First-principles data

Formula  System  Functional  Remark  Ti 2p3/2 binding energy (referenced to the Fermi level, calibrated to one measured line) [eV]
clean C54 TiSi2(001) surface  surface Ti atom (bonded to 8 Si, and to F of the adsorbate; level with the adsorbate-free surface's top heavy atom) beside intact adsorbed octafluorocyclobutane, adsorption density 0.64 nm⁻²  r2SCAN ΔSCF on r2SCAN+rVV10 geometries  its lab check passed, but had no case like this; the thin slab distorts; the surface is metastable, as it has a lower form; its calibration, in a metal, may not carry over; at best metastable, as a reacted form is lower  453.84